First-principles data

[r²SCAN] Hf2TiNi4As4 in Pm: nearest neighbours (Ni–As) = 2.36 Å, nearest neighbours (Ti–As) = 2.49 Å, nearest neighbours (Hf–As) = 2.71 Å
[r2SCAN+rVV10] needle-like SrHfSe3 in Pnma: nearest neighbours (Hf–Se) = 2.64 Å, nearest neighbours (Sr–Se) = 3.07 Å
[r2SCAN+rVV10] Pb₆WO₆(BO₃)₂ in #63: nearest neighbours (B–O) = 1.37 Å, nearest neighbours (W–O) = 1.78 Å, nearest neighbours (Pb–O) = 2.18 Å
[r²SCAN] Mg₆NiCu in #38: nearest neighbours (Mg–Ni) = 2.71 Å, nearest neighbours (Mg–Cu) = 2.73 Å, nearest neighbours (Mg–Mg) = 2.82 Å
[r2SCAN+rVV10] Ba₃Al₂Bi₄ in #15: nearest neighbours (Al–Bi) = 2.76 Å, nearest neighbours (Ba–Bi) = 3.47 Å
[r2SCAN+rVV10] Cs₄NaCuO₂Se in #123: nearest neighbours (Cu–O) = 1.79 Å, nearest neighbours (Na–O) = 2.19 Å, nearest neighbours (Cs–O) = 3.01 Å, nearest neighbours (Cs–Se) = 3.63 Å
[r2SCAN+rVV10] Au₅Bi₂Sb₂ in #12: nearest neighbours (Au–Sb) = 2.68 Å, nearest neighbours (Au–Bi) = 2.83 Å
[r2SCAN+U] MgCo₅(P₂O₇)₄ in #2: nearest neighbours (P–O) = 1.46 Å, nearest neighbours (Co–O) = 1.82 Å, nearest neighbours (Mg–O) = 1.95 Å
[r²SCAN] YNi₄Al in #65: nearest neighbours (Ni–Al) = 2.44 Å, nearest neighbours (Y–Ni) = 2.78 Å
[r2SCAN+U] Na₂NiZr(P₂O₇)₂ in #1: nearest neighbours (P–O) = 1.47 Å, nearest neighbours (Ni–O) = 2.02 Å, nearest neighbours (Zr–O) = 2.04 Å, nearest neighbours (Na–O) = 2.19 Å
[r²SCAN] Nb₂PdPt₉ in #123: nearest neighbours (Nb–Pt) = 2.68 Å, nearest neighbours (Pt–Pt) = 2.77 Å, nearest neighbours (Pd–Pt) = 2.80 Å
[r²SCAN] Fe₇Co in #71: nearest neighbours (Fe–Co) = 2.44 Å, nearest neighbours (Fe–Fe) = 2.46 Å
[r2SCAN+rVV10] Cs₂PuBr₄Cl₂ in #12: nearest neighbours (Pu–Cl) = 2.59 Å, nearest neighbours (Pu–Br) = 2.75 Å, nearest neighbours (Cs–Br) = 3.74 Å
[r2SCAN+U] ZnPuF₅ in #15: nearest neighbours (Zn–F) = 1.96 Å, nearest neighbours (Pu–F) = 2.24 Å
[r2SCAN+rVV10] TlNpS₂Cl in #11: nearest neighbours (Np–Cl) = 2.59 Å, nearest neighbours (Np–S) = 2.66 Å, nearest neighbours (Tl–S) = 3.19 Å
[r²SCAN] Nb₆CrRu₅ in #65: nearest neighbours (Nb–Cr) = 2.65 Å, nearest neighbours (Nb–Ru) = 2.68 Å